Compound, System, Functional, Remark, Result
As substituting for Si at the coincidence interface of tetragonal WSi2(110) with Si-terminated 3C-SiC(111), "Γ = 1/0.71 atoms/nm², 4:9 interface supercell, twisted by 0.2°, SiC lattice strained -1.7% and -2.5%", r²SCAN, "not checked against measurements; an idealized interface, with no sites tried inside the SiC", surface segregation energy of a substitutional solute from bulk WSi2 onto the WSi2 fracture surface (< 0 when bound) -1.31 eV
"Si-site W at the commensurate WSi2(110)/TaN(0001) heterointerface, with tetragonal WSi2 and Ta-terminated TaN of WC type", "4:9 surface-cell coincidence at 0.2° rotation, TaN strained by 3.1% and 2.3%, one antisite atom per 0.71 nm²", r²SCAN, "not checked against measurements; an idealized interface, with no sites tried inside the TaN; the host has moments that may be an artifact; the conductor would break within itself first", "E_seg,FS (antisite, bulk WSi2 substitutional site to WSi2 fracture surface, negative if bound) -3.51 eV"